- monoclinic Ba2V3O9 (Cc): r2SCAN+U volumetric mass density 4.72 g/cm³, energy above the lowest-energy combination of other phases -6 meV/atom
- orthorhombic Y3VO6 (Cmc21): r2SCAN+U volumetric mass density 5.13 g/cm³, energy above the lowest-energy combination of other phases 70 meV/atom
- BaAuZn2Ge (I4mm): r²SCAN volumetric mass density 8.10 g/cm³, energy above the lowest-energy combination of other phases 6 meV/atom, E_coh 2.97 eV atom⁻¹, DOS at the Fermi level 0.33 per eV per atom
- trigonal Li3Ni4Sn2 (P-3m1): r²SCAN volumetric mass density 6.88 g/cm³, energy above the lowest-energy combination of other phases 69 meV/atom, E_coh 3.51 eV atom⁻¹, DOS at the Fermi level 0.54 per eV per atom
- tetragonal CrNi9Ge2 (P4/mmm): r²SCAN volumetric mass density 9.15 g/cm³, energy above the lowest-energy combination of other phases 17 meV/atom, E_coh 4.55 eV atom⁻¹, DOS at the Fermi level 0.64 per eV per atom
- trigonal La6Ir2Pt (P-31m): GGA-PBEsol volumetric mass density 8.03 g/cm³, energy above the lowest-energy combination of other phases 75 meV/atom, DOS at the Fermi level 0.80 per eV per atom
- orthorhombic Mg6GaSn2 (Immm): r²SCAN volumetric mass density 3.41 g/cm³, energy above the lowest-energy combination of other phases 21 meV/atom, E_coh 2.38 eV atom⁻¹, DOS at the Fermi level 0.29 per eV per atom
- tetragonal CaAl12 (I4/mmm): r²SCAN volumetric mass density 2.63 g/cm³, energy above the lowest-energy combination of other phases 40 meV/atom, E_coh 3.52 eV atom⁻¹, DOS at the Fermi level 0.39 per eV per atom
- monoclinic Ag16Sn7MoTe16Se8 (Pm), spin-paired calculation: r2SCAN+rVV10 volumetric mass density 6.01 g/cm³, E_coh 3.10 eV atom⁻¹
- hexagonal Th5RuSb3 (P63/mcm): r2SCAN+rVV10 volumetric mass density 10.75 g/cm³, energy above the lowest-energy combination of other phases -3 meV/atom, E_coh 6.07 eV atom⁻¹, DOS at the Fermi level 0.78 per eV per atom
- Ba5V5O14 (Cm): r2SCAN+rVV10 volumetric mass density 5.65 g/cm³, energy above the lowest-energy combination of other phases -5 meV/atom, E_coh 6.19 eV atom⁻¹
- monoclinic SbAs3Te6 (P21/m): r2SCAN+rVV10 volumetric mass density 5.90 g/cm³, energy above the lowest-energy combination of other phases 31 meV/atom, E_coh 2.71 eV atom⁻¹
- tetragonal Ti5VFe4 (P4/mmm): r²SCAN volumetric mass density 6.42 g/cm³, energy above the lowest-energy combination of other phases 12 meV/atom, E_coh 4.85 eV atom⁻¹, DOS at the Fermi level 0.46 per eV per atom
- trigonal Li2BaMnV2O8 (P-3): r2SCAN+U volumetric mass density 4.15 g/cm³, energy above the lowest-energy combination of other phases -2 meV/atom
- tetragonal ScVSi (P4/nmm): r²SCAN volumetric mass density 4.14 g/cm³, energy above the lowest-energy combination of other phases 2 meV/atom, E_coh 5.14 eV atom⁻¹, DOS at the Fermi level 0.50 per eV per atom
- hexagonal La2Pt7In12 (P-6): r²SCAN volumetric mass density 11.12 g/cm³, energy above the lowest-energy combination of other phases 45 meV/atom, E_coh 4.35 eV atom⁻¹, DOS at the Fermi level 0.40 per eV per atom
- rhombohedral PmAg3Te3 (R-3): r2SCAN+rVV10 volumetric mass density 7.30 g/cm³, energy above the lowest-energy combination of other phases 5 meV/atom
- rhombohedral TbZnPO (R-3m): HSE06+D3 volumetric mass density 7.04 g/cm³, energy above the lowest-energy combination of other phases -72 meV/atom
- orthorhombic MgSiAsP (I212121): r²SCAN volumetric mass density 2.98 g/cm³, energy above the lowest-energy combination of other phases 5 meV/atom
- scheelite-type potassium periodate: r²SCAN volumetric mass density 3.71 g/cm³, energy above the lowest-energy combination of other phases 78 meV/atom, E_coh 3.00 eV atom⁻¹; vs expt.: density = 3.618 g/cm³ (tetragonal, H0_4)
- Sc3Si5 (P-62m): GGA-PBEsol volumetric mass density 3.51 g/cm³, energy above the lowest-energy combination of other phases -22 meV/atom, DOS at the Fermi level 0.43 per eV per atom
- Mn2GeC (P63/mmc): r2SCAN+rVV10 volumetric mass density 7.27 g/cm³, energy above the lowest-energy combination of other phases 57 meV/atom, E_coh 4.79 eV atom⁻¹, DOS at the Fermi level 0.10 per eV per atom
- rhombohedral Pb2TeS (R-3m): r2SCAN+rVV10 volumetric mass density 7.95 g/cm³, energy above the lowest-energy combination of other phases 23 meV/atom, E_coh 3.50 eV atom⁻¹
- Y4CoTe (P21/m): r2SCAN+rVV10 volumetric mass density 5.55 g/cm³, energy above the lowest-energy combination of other phases 51 meV/atom, E_coh 4.68 eV atom⁻¹, DOS at the Fermi level 0.48 per eV per atom
- Be8Al8VSi7N24 (P1): r²SCAN volumetric mass density 3.31 g/cm³, energy above the lowest-energy combination of other phases 57 meV/atom, E_coh 5.81 eV atom⁻¹
- tetragonal RbPd4S2 (P42/mnm): r²SCAN volumetric mass density 7.42 g/cm³, energy above the lowest-energy combination of other phases 126 meV/atom, E_coh 3.72 eV atom⁻¹, DOS at the Fermi level 0.59 per eV per atom
- hexagonal Zr2CTe (P63/mmc): r2SCAN+rVV10 volumetric mass density 7.39 g/cm³, energy above the lowest-energy combination of other phases -31 meV/atom, E_coh 6.63 eV atom⁻¹, DOS at the Fermi level 0.20 per eV per atom
- Ir (Pm-3m), no spin: r²SCAN volumetric mass density 22.02 g/cm³, E_coh 7.07 eV atom⁻¹, DOS at the Fermi level 0.806 per eV per atom; vs expt.: Ir (Fm-3m): cohesive energy = 165 kcal/mol (298 K); Ir (phase not stated): density = 22560 kg/m³, or 22.56 g/cm³ (150 K)
- monoclinic ScHf5N4 (C2/m): r2SCAN+rVV10 volumetric mass density 12.00 g/cm³, energy above the lowest-energy combination of other phases 78 meV/atom, E_coh 7.34 eV atom⁻¹, DOS at the Fermi level 0.33 per eV per atom
- Fe3SnGe (R-3m): r²SCAN volumetric mass density 7.79 g/cm³, energy above the lowest-energy combination of other phases 66 meV/atom, E_coh 4.22 eV atom⁻¹, DOS at the Fermi level 0.62 per eV per atom
- triclinic KNaSe2O7 (P-1): r²SCAN volumetric mass density 3.32 g/cm³, energy above the lowest-energy combination of other phases -10 meV/atom, E_coh 3.64 eV atom⁻¹
- Co2TiGe (Fm-3m): r²SCAN volumetric mass density 8.10 g/cm³, energy above the lowest-energy combination of other phases -50 meV/atom, E_coh 5.01 eV atom⁻¹, DOS at the Fermi level 0.20 per eV per atom